{"compound": "MoAl12", "space_group": "Im-3", "system": "(110) surface", "method": "r²SCAN", "surface energy σ [J/m²]": 1.18}
{"compound": "Co2Mn3SiO10(OH)2", "space_group": "P2/m", "method": "r2SCAN+rVV10", "V/N [Å³ per atom]": 8.0}
{"compound": "Ti4Co8Sn3Si", "space_group": "I4/mmm", "method": "r²SCAN", "B_0 [GPa]": 181}
{"compound": "TiSi2N4", "space_group": "R-3", "method": "r²SCAN", "computed smallest valence-to-conduction band separation at the same k-point [eV]": 2.31}
{"compound": "ferroelectric LiTaO3", "space_group": "R3c", "method": "r²SCAN", "calculated density [g/cc]": 7.45, "energy relative to competing phases [meV per atom]": -38, "cohesive energy per atom [eV/atom]": 6.56, "lab value": "density 7.454 g/cm³ (R3c)"}
{"compound": "Ti5Cu8Al3", "space_group": "Pm-3m", "method": "r²SCAN", "magnetic moment per atom [Bohr magnetons per atom]": 0.16}
{"compound": "ZrSnGe", "space_group": "Cmcm", "method": "r²SCAN", "V/N [Å³ per atom]": 22.8}
{"compound": "Y3NiHfN5", "space_group": "P-1", "method": "r²SCAN", "formation energy [eV/atom]": -1.61}